When Ho2MnOs3 [R-3m] is calculated with r2SCAN (remark: 4f moments left out), the largest atomic moment is 3.40 μB, the magnetisation is 0.34 T, the size of the spin polarisation at Fermi level is 46 % and the lead of parallel spins over the best other order is 68 meV per magnetic atom.
We ran r2SCAN+U on BaMn(AsO4)2 [C2/m] and found that its largest atomic moment is 2.57 μB, its magnetisation is 0.00 T and its lead of parallel spins over the best other order is -6 meV per magnetic atom.